We ran r2SCAN on ScNdGe [#139] and found that its formation energy is -0.84 eV per atom.
When Sc31BaS32 [#6] is calculated with r2SCAN (remark: the magnetic order is undecided), the net magnetic moment is 0.04 μB per atom.
We ran r2SCAN+rVV10 on ordered Rb0.5Na1.5O [#166] and found that its volume is 17.0 Å³ per atom.
When Ca8(OH)14Te·H2O [#1] is calculated with HSE06, the theoretical band gap is 4.03 eV.
When Pd3Rb2S4 [#69] is calculated with r2SCANh, the formation energy is -0.91 eV per atom.
When Ti6CCl14 [#64] is calculated with r2SCAN+U, the net magnetic moment is 0.00 μB per atom.
When ThZn2Rb2SeS4 [#63] is calculated with r2SCAN, the formation energy is -1.51 eV per atom.
We ran r2SCAN on a neutral vacant O site in WTiMgBa3O9 [#186] (at the O-rich extreme) and found that its formation energy is 5.56 eV.
When HfGeO4 [#88] (ion: O, by: vacancy, directions: 3) is calculated with HSE06 (on a learned potential's structures, which DFT didn't relax again where its forces were small, with any size correction from that potential's own relaxations, and in HSE06's lattice), the migration barrier for O by vacancies in all three directions, by HSE06 is 1.50 eV.
When CaSrSiO4 [#14] is calculated with HSE06, the theoretical least direct gap is 6.51 eV.
When WSnLiCs4O3F9 [#160] is calculated with r2SCAN, the theoretical least direct gap is 4.69 eV.
When Ti15ScO32 [#38] is calculated with r2SCAN+U, the volume is 11.6 Å³ per atom.
We ran r2SCAN+U, at the ground state's structure on ordered Sr0.25Ca0.75Lu2O4 [#26] and found that its estimated depth of Ce³⁺'s 5d level below the conduction band is 0.80 eV.
We ran r2SCAN+rVV10 on SnAl2BeAs4 [#31] and found that its formation energy is -0.42 eV per atom.
When Pt4CsGe3 [#63] is calculated with r2SCAN, the density is 9.43 g/cm³, the energy above competing phases is 175 meV/atom, the cohesive energy is 4.69 eV/atom and the states at Fermi level is 0.44 per eV per atom.
We ran r2SCAN on BeCu2SiTe4 [#82] and found that its net magnetic moment is 0.00 μB per atom.
We ran r2SCAN+U on a (-114)-oriented surface of Fe2Ni11O14 [#2] and found that its surface energy is 1.07 J/m².
When V8Ag6GdNaO8F32 [#1] is calculated with r2SCAN, the formation energy is -2.69 eV per atom.
When a (111)-oriented surface of Ga2Pd3La2 [#63] is calculated with r2SCAN, the surface energy is 1.14 J/m².
When a (311)-oriented surface of Cu4PtYb [#216] is calculated with r2SCAN, the surface energy is 1.50 J/m².
We ran r2SCAN+rVV10 on CsScTe2 [P63/mmc] and found that its density is 5.09 g/cm³, its energy above competing phases is -37 meV/atom and its cohesive energy is 3.99 eV/atom.
When Ta4Ag3Al4C2 [P-3m1] is calculated with r2SCAN, quasi-harmonic to first order, the mean linear thermal expansion at 300 K by r2SCAN is 10.1 10⁻⁶/K, the mean linear thermal expansion from 300 to 1000 K by r2SCAN is 10.9 10⁻⁶/K, the mean Grüneisen parameter at 300 K by r2SCAN is 1.91, the thermal pressure coefficient at 300 K by r2SCAN is 4.49 MPa/K, the thermal expansion along a at 300 K by r2SCAN is 9.7 10⁻⁶/K and the thermal expansion along b at 300 K by r2SCAN is 9.7 10⁻⁶/K.
When Be27S26 [#216] is calculated with r2SCAN, the volume is 14.5 Å³ per atom.
We ran the study of adsorption in HSE06+D4 (starting from r2SCAN's structures) on a (102)-oriented surface of BeZnTe2 [#122] (slab: large) and found that its adsorption energy of CO by HSE06+D4 is -0.88 eV.
When a (010)-oriented surface of Au3Y [#59] is calculated with r2SCAN, the surface energy is 1.02 J/m².
We ran r2SCANh on NbCu3Po4 [P-43m] and found that its net magnetic moment is 0.00 μB per atom.
When NaPb14GdS16 [I4/mmm] is calculated with r2SCAN+rVV10, the density is 7.20 g/cm³, the energy above competing phases is 9 meV/atom and the cohesive energy is 3.89 eV/atom.
When WAu2Ba4O6 [#164] is calculated with r2SCAN (remark: without LO-TO splitting), the highest zone-center phonon frequency is 800 cm⁻¹.
When a (100)-oriented surface of In3Au2AgO6 [#12] is calculated with r2SCAN+rVV10, the surface energy is 0.97 J/m².
We ran r2SCAN on a (01-13)-oriented surface of V2Ti4O9 [#165] and found that its surface energy is 1.44 J/m².
We ran r2SCAN+rVV10 on CaLaSi2Te6 [R3] and found that its bulk modulus is 24 GPa.
When Hf3Y4O12 [#2] is calculated with r2SCAN, the bulk modulus is 174 GPa.